Calculated properties

crystal, space group, case, functional, remark, result
"aqueous-phase rupture of the Ge–O linkage in Ge(OH)3-OSiH3, a cluster mimicking the oxide on SiGe, by the HF2⁻ anion", -, "2 further explicit waters, etchant at 1 mol/L, associative path", ωB97M-V/C-PCM//B3LYP-D4, this method missed its lab check, "Gibbs energy of the reactant complex relative to the separated reactants (25 °C) 0.0 kJ/mol; Gibbs energy of the first transition state relative to the separated reactants (Ge-F forms, 25 °C) 15.6 kJ/mol; Gibbs energy of the intermediate relative to the separated reactants (adduct, 25 °C) -2.6 kJ/mol; Gibbs energy of the second transition state relative to the separated reactants (Ge-O breaks and H transfer, 25 °C) 31.5 kJ/mol; Gibbs energy of the product complex relative to the separated reactants (25 °C) -12.6 kJ/mol"
gas-phase dissociative ionization e⁻ + Fe(CO)4(PMe3) → Fe(CO)4⁺ + PMe3 + 2 e⁻, -, -, B2GP-PLYP-D3(BJ)//ωB97X-D3(BJ), not checked against measurements; the double hybrid and the other functionals disagree; a ground state's spin is unsure, thermochemical threshold energy at 0 K 11.70 eV
hexagonal tungsten carbide, P-6m2, "Ge diffusion by exchange with a vacancy, on C's site, paired with a vacancy of C, rich limits set by the pure elements or spontaneous vacancies, ignoring other compounds", DFT (r2SCAN), this method missed its lab check; diffusion in real samples may be far faster, activation energy of diffusion with equilibrium vacancies (W-rich) 5.83 eV; activation energy of diffusion with equilibrium vacancies (C-rich) 6.30 eV
reaction Al(N(CH3)2)F2* → Al(N(CH3)2)F* + F* on Al-terminated D023-ZrAl3(110), -, -, rev-vdW-DF2, this method puts whole depositions too far uphill, reaction energy (each species adsorbed separately) 0.26 eV
baddeleyite (zirconia), -, "Sb-on-Zr substitution, net spin 0 μB at charge +1 and 1 μB at charge 0", HISS, one charge is never the lowest (negative U); this method missed its lab check, transition level above valence band (+1/0) 4.30 eV; transition level below conduction band (+1/0) 1.84 eV
"Si(100)-2×1 surface saturated with H–Si–Si–NH2 dimers, all oriented the same way within a row", -, "F atom (bonded to Si of the surface; one of 3 alike) of reacted ClF3 (split into Cl (on Si) and 3 × F (on Si)), coverage 0.85 per nm²", PBEsol ΔSCF on r2SCAN+rVV10 geometries, not checked against measurements; other products may be lower, "core-level F 1s binding-energy shift (relative to F bonded to Cl in gaseous ClF3, a mean over 3 such atoms) -3.91 eV"
α-cristobalite SiO2(101) with 4.9 single silanols per nm², -, "F atom (in a molecule with no bond to the surface; bonded to I; F-I 1.89 Å; one of 4 alike) of intact adsorbed IF5, coverage 0.61 per nm²", HSE06 ΔSCF on r2SCAN+rVV10 geometries, not checked against measurements, "core-level F 1s binding-energy shift (relative to F bonded to I in gaseous IF5, F-I 1.89 Å) -1.18 eV"
"OH/H-terminated AlN(10-10) surface, with one OH atop every topmost Al and one H atop every topmost N", -, "recoil ejection of Al(OH) from the surface, kick along the outward normal to the group Al(OH) as a whole, which has 3 Al-N bonds to the surface and whose Al lies 2.16 Å below the highest atom, 0.93 nm² cell at 0 K, one trajectory after a recoil of 15.55 eV", r2SCAN molecular dynamics, -, magnetic moment within the Al(OH)'s atomic spheres (at 79.76 fs) 0.15 μB; magnetic moment within the Al(OH)'s atomic spheres (at 104.53 fs) 0.00 μB
"N_3≡Mg configuration, Mg substituting for the dangling-bond Ga, near the interface of Si3N4 on the polar Al0.25Ga0.75N faces", -, "0.6 Å into the Al0.25Ga0.75N from interface 1, the metal face, (0001), of Al0.25Ga0.75N against Si3N4", hybrid DFT (HSE06), one site in one model; shallow levels aren't counted; the defect moves or rebonds away from this site, stable charge with the Fermi level at the VBM of Al0.25Ga0.75N 0.00 e; stable charge with the Fermi level at the CBM of Al0.25Ga0.75N -2 e
bare Rh(111) substrate, -, "ordered monolayer of the sulfonic acid C8H18O3S (R-SO3H → RSO3* + ½ H2, R = octyl)", r2SCAN+rVV10 on rev-vdW-DF2 geometries, this kind of calculation missed its lab check, "packing density with the lowest energy per molecule (out of 3.22, 4.02 and 4.6) 4.02 molecules/nm²"
the aqueous cleavage of the Zr-O bond of Zr(OH)2F-OZr(OH)3 (a cluster model of ZrO2) by OH⁻, -, "3 further explicit waters, etchant at 1 mol/L, hydrolysis", ωB97M-V/SMD//B3LYP-D4, "this method missed its lab check; the metal has fewer neighbors than in many solids, so may react far more easily than its film; the metal may hold too few waters; ωB97M-V's barriers on metals are below measured ones; forms with a further bridge, which can be much lower, were left out", gas-phase electronic part of the Gibbs energy barrier at 25 °C 55.2 kJ/mol; continuum solvation part of the Gibbs energy barrier at 25 °C -11.3 kJ/mol; zero-point part of the Gibbs energy barrier at 25 °C 3.9 kJ/mol; thermal enthalpy part of the Gibbs energy barrier at 25 °C -3.9 kJ/mol; entropic (-TΔS) part of the Gibbs energy barrier at 25 °C 7.6 kJ/mol
vacuum-separated HfO2 (111) slab containing 5 cation planes and constructed from the cubic structure (space group Fm-3m), -, with 2 × (O replaced by NH) on each face per 44 Å² cell, r2SCAN on r2SCAN+rVV10 geometries, "not checked against measurements; the film left that phase as it relaxed, and what it became depends on the search; the bare film was held to its symmetry", "energy change from the bare film (per O replaced by NH, taking up NH3 and giving off H2O, negative if favorable) 0.818 eV"
oxygen vacancy near the a-La2O3/a-HfO2 interface, -, "0.4 Å into the amorphous HfO2 from interface 2, at a site bonded to 3 Hf + 1 La", HISS, one site in one model; the glass itself may hold the carrier; not converged with the cell's size; the same calculation in HSE06 missed its lab check, transition level above valence band of amorphous La2O3 (-1/-2) 4.93 eV
"bare, unpassivated NiSi(010) (space group No. 62, Pnma setting, b shortest)", -, "surface Ni atom (bonded to 4 Si, and to Cl and W of the adsorbate; 0.2 Å above the adsorbate-free surface's top heavy atom) beside intact adsorbed WCl5, coverage 0.89 per nm²", r2SCAN ΔSCF on r2SCAN+rVV10 geometries, "its lab check passed, but had no case like this; the thin slab distorts; the surface is metastable, as it has a lower form; its calibration, in a metal, may not carry over; at best metastable, as a reacted form is lower", "core-level Ni 2p3/2 binding energy (from the Fermi level, calibrated to one measured line) 852.93 eV"
bare GaSb(110), -, "etch step *SbH2 + *SbH → *Sb + SbH3(g) (SbH3 forming from SbH2 and a neighbouring SbH; once the site has reacted with 3 HBr), 1.58 nm² cell", RPBE//r2SCAN+rVV10, not checked against measurements; other bonds change too; the initial surface may have a lower form, "reaction energy (to the separated products) 0.67 eV; reaction energy (to the separated products, at the best site found) -0.12 eV; reaction energy (to the adsorbed products, before desorption) 0.83 eV"
"atomic carbon on the Ni-terminated (100) surface of δ-Ni2Si (lattice axes b < a < c), precovered with 13.4 Si atoms per nm²", -, 1.05 nm² cell, rev-vdW-DF2, -, net Bader charge on the adsorbate -2.36 e; work function change on adsorption -0.01 eV; highest harmonic wavenumber of the adsorbate 752 cm-1
the gas-phase silylation Hf(N(CH3)2)4 + SiHCl3 → Hf(N(CH3)2)3(SiCl3) + HN(CH3)2, -, -, transition-state theory with Eckart tunneling on PBE0-D3(BJ)//ωB97X-D3(BJ), not checked against measurements, "log10 of the rate constant in cm³ molecule⁻¹ s⁻¹ (100 °C, high-pressure limit) -19.6; log10 of the rate constant in cm³ molecule⁻¹ s⁻¹ (200 °C, high-pressure limit) -18.7; log10 of the rate constant in cm³ molecule⁻¹ s⁻¹ (300 °C, high-pressure limit) -18.0; log10 of the rate constant in cm³ molecule⁻¹ s⁻¹ (400 °C, high-pressure limit) -17.6"
hexagonal Ta5N6, P6_3/mcm, V_N–C complex, PBEsol on rescaled r2SCAN geometries, "not checked against measurements; the real crystal is probably full of vacancies, unlike this ideal one", log10 of the vacancies per host atom needed to trap half of the C (100 °C) -73.9; log10 of the vacancies per host atom needed to trap half of the C (400 °C) -41.1; log10 of the vacancies per host atom needed to trap half of the C (800 °C) -25.9
"amorphous mixed oxide of indium, gallium and zinc in the atomic proportions 2:2:1", -, "O atom (neighbours Ga at 1.86 Å (which has 4 O), Ga at 1.87 Å (4 O), In at 2.17 Å (6 O)), defect-free, quenched sample 8, 1 eV broadening, energy scale calibrated to ZnO's measured peak", LAK with a full core hole on r2SCAN geometries, not checked against measurements; a learned potential made the glass, peak cross-section of the O K-edge absorption (1st of 2 peaks) 1.13 Mb; peak cross-section of the O K-edge absorption (2nd of 2 peaks) 0.88 Mb
diamond-cubic Ge, Fd-3m, "Mn on Ge's site, neutral, 3 unpaired electrons, 1e20 defects/cm³", HSE06 (partly with r2SCAN force constants) + T-matrix and Boltzmann transport, "the same calculation in r2SCAN missed its lab check; leaves out scattering by the defect's spin or reorientation; from a small supercell, whose images affect the defect strongly", mean phonon-defect scattering rate from the mass change alone (0.5 THz) 0.00062 ns⁻¹; mean phonon-defect scattering rate from the mass change alone (1 THz) 0.011 ns⁻¹; mean phonon-defect scattering rate from the mass change alone (1.5 THz) 0.070 ns⁻¹; mean phonon-defect scattering rate from the mass change alone (2 THz) 0.52 ns⁻¹; mean phonon-defect scattering rate from the mass change alone (3 THz) 2.4 ns⁻¹; mean phonon-defect scattering rate from the mass change alone (4 THz) 1.8 ns⁻¹
In/F co-doped BaZrO3 perovskite (1 In replacing Zr and 1 F replacing O per 8 f.u.), -, "lowest arrangement found, stress-free, space group Pm, pseudocubic axes a ≤ b ≤ c", DFT (PBEsol), "the same calculation in r2SCAN+rVV10 missed its lab check; the cell is polar, so this may be a frozen ferroelectric's response; its symmetry isn't settled", soft-mode frequency along a 108 cm-1; soft-mode frequency along b 120 cm-1; soft-mode frequency along c 98 cm-1; soft-mode share of the ionic permittivity along a 0.43; soft-mode share of the ionic permittivity along b 0.20; soft-mode share of the ionic permittivity along c 0.48
"aqueous-phase rupture of the Ge–O linkage in Ge(OH)3-OSiH3, a cluster mimicking the oxide on SiGe, by the OH⁻ anion", -, "4 further explicit waters, etchant at 1 mol/L, associative path", ωB97M-V/C-PCM//B3LYP-D4, this method missed its lab check, "Gibbs energy of the reactant complex relative to the separated reactants (25 °C) -14.9 kJ/mol; Gibbs energy of the first transition state relative to the separated reactants (Ge-O forms, 25 °C) 4.1 kJ/mol; Gibbs energy of the first intermediate relative to the separated reactants (adduct, 25 °C) 1.2 kJ/mol; Gibbs energy of the second intermediate relative to the separated reactants (adduct, 25 °C) -34.3 kJ/mol; Gibbs energy of the third transition state relative to the separated reactants (Ge-O breaks, 25 °C) -6.2 kJ/mol; Gibbs energy of the product complex relative to the separated reactants (25 °C) -27.0 kJ/mol"
bare GaN(10-10), -, "O atom (in HO2; bonded to H and O, and to Ga of the surface; donating an H bond to N) of reacted H2O2 (split into HO2 (on Ga) and H (on N)), coverage 1.01 per nm²", r2SCAN on r2SCAN+rVV10 geometries, "other products may be lower; less sure, as electrons probably drifted into a level that the hole pulls down", "Bader charge of O (with the core hole, counting its charge) -0.53 e; adsorbate's gain of Bader electrons with the core hole (which overstates the charge transfer) 0.44"
Sn_6 cluster on a 1T-PtSe2 monolayer, -, "lowest form found, unreacted with the surface", DFT (PBEsol), the same calculation in r2SCAN+rVV10 missed its lab check, binding energy per atom against isolated adatoms (positive if bound) 1.05 eV; energy to detach one atom as an isolated adatom 1.46 eV; energy to split into adsorbed clusters of 4 and 2 atoms 2.10 eV; energy to split into adsorbed clusters of 3 and 3 atoms 2.16 eV